Calculated properties

- BeZnSi2As4 (space group I-4): SCAN0 computed band gap 2.5 eV
- Ba3CaSe4 (space group Pm-3m): GW (G₀W₀@r2SCAN) computed band gap 3.4 eV
- CuAlTe2 (space group Pm), at 2 GPa: PBEsol+D3(BJ) computed band gap 0.4 eV; vs experimental value: CuAlTe2 (I-42d) at ambient pressure: band gap 2.06 eV
- ScSnTe (space group P4/nmm): PBEsol+SOC computed band gap 0.0 eV
- Al5Sb3As2 (space group Cm): HSE computed band gap 1.7 eV
- LaMnSbO6 (space group P312): mTASK computed band gap 2.6 eV
- Zn5S4Te (space group R3m), at 4.5 GPa: M06 computed band gap 1.8 eV
- In3Al2P4Sb (space group Imm2): HSE computed band gap 1.2 eV
- BaBeSbH (space group P3m1): r2SCAN0 computed band gap 2.7 eV
- Ag2InGa (space group P4/mmm): HSE computed band gap 0.0 eV
- Al2PSb (space group R3m), at 1 GPa: HSE computed band gap 1.1 eV
- Sn2Si3C3 (space group Pm), on the lattice of Ge2Si3C3: r2SCAN+SOC computed band gap 0.0 eV
- Cr3SnGe2 (space group P6/mmm): PBEsol+SOC computed band gap 0.0 eV
- AgTaPt2 (space group Pmm2): GGA-PBEsol computed band gap 0.0 eV
- F (space group Cmce), at 1 GPa: TPSS computed band gap 3.5 eV
- CaRuAl2 (space group P4/mmm): HSE computed band gap 0.0 eV
- CaCu2Zn2B (space group P4/mmm): HISS computed band gap 0.0 eV
- BaRhAu2 (space group R-3m), on the lattice of BaRhCu2: HSE03+SOC computed band gap 0.0 eV
- W2Se3Te (space group P3m1): GLLB-SC computed band gap 1.3 eV
- ZrGeO4 (space group I41/a), +0.75% biaxial strain in the (001) plane: HSE computed band gap 5.7 eV
- Sr2PdSe (space group R-3m), on the lattice of Ba2PdSe: MS2 computed band gap 0.7 eV
- RuP4 (space group P21/c), on the lattice of CdP4: HSE06@PBE computed band gap 1.3 eV; vs experimental value: unstrained RuP4 (r, CdP4 type, P21/c): band gap 0.38 eV (powder, 300 to 500 K, thermal gap, twice the resistivity activation energy, resistivity vs temperature)
- FeN2 (space group Pnnm): LDA computed band gap 0.0 eV
- Sc6YInO12 (space group R-3): HSEsol computed band gap 5.8 eV